Calculated properties

Li<sub>2</sub>AgAsSeS<sub>3</sub> in Cm
functional: MVS
m<sub>h</sub>* (harmonic average over directions): 1.434 m₀